DFT results

the reaction MoH2Cp2* → MoHCp2* + H* on Mo(110) precovered with 1.1 (Cp) per nm², 1.75 nm² cell
functional: harmonic transition-state theory on RPBE//rev-vdW-DF2
remark: the barrier may be far too high, as the path may not begin at the reactant's lowest pose; only an estimate, as no saddle converged; may be too fast, as any rise to the separated fragments isn't counted
log10(reaction probability per collision from the gas) at 300 °C, site blocking by the layer ignored: 0.0